We ran PBE on a sheet of FeSe (-2% uniaxial strain along a shortest lattice vector) (remark: doubtful; without LO-TO splitting) and found that its ω_max(Γ) is 335 cm⁻¹.